DFT results

r²SCAN+rVV10 gives NiCoTe3 in P-31m a density of 8.11 g/cm³, a cohesive energy of 3.66 eV/atom and a states at Fermi level of 0.529 per eV per atom.
r²SCAN predicts that HoNiPb2 in Cmcm (treated as non-magnetic) has a density of 11.13 g/cm³ and a states at Fermi level of 0.408 per eV per atom.
r²SCAN gives ThFeSi in P4/nmm a density of 9.12 g/cm³, an energy above competing phases of 2 meV/atom, a cohesive energy of 5.60 eV/atom and a states at Fermi level of 0.56 per eV per atom.
r²SCAN gives Ni18AlO38 in R-3 a density of 4.86 g/cm³, a cohesive energy of 4.38 eV/atom and a states at Fermi level of 0.32 per eV per atom.